Simulation summary

compound & space group & case & functional & result \\
\hline
AgGaSeTe & P4/mmm & - & DFT-PBE & average DOS within approximately ±0.2 eV of the Fermi level 0.435 states/eV per atom; Fermi velocity averaged over the Fermi surface 7.903 10⁵ m/s \\
ZnAl2P2I2 & No. 5 & biaxially strained by -1% in the (001) plane & DFT-PBE & mean atomic volume 28.2 Å³/atom \\